Simulation summary

NaMnS₂ in C2/m, monoclinic was studied in r²SCAN, where its enthalpy of formation equals -1.14 eV per atom.
Within r²SCAN, AgSbF8 in C2/m is found to have an enthalpy of formation of -1.88 eV per atom.
CaNiTeO₆ in P312, trigonal was studied in r2SCAN+U, where its enthalpy of formation equals -1.65 eV per atom.
Within PBE0, Li₂ZnHfO₄ in I4̄m2, tetragonal is found to have an enthalpy of formation of -2.50 eV per atom.
SnSe (stannous selenide) in P6₃mc, hexagonal was studied in r²SCAN, where its enthalpy of formation equals -0.39 eV per atom. In experiments on SnSe (Pnma), the formation enthalpy is -88.6 kJ/mol.
Within r²SCAN, Lu₂Ni₁₄As₃ in R3̄m, rhombohedral is found to have an enthalpy of formation of -0.34 eV per atom.
Within vdW-DF-cx, ZnPdO3 in R3c is found to have an enthalpy of formation of -0.85 eV per atom.
Within PBE, CrCoB₂ in I4̄m2, tetragonal is found to have an enthalpy of formation of -0.46 eV per atom.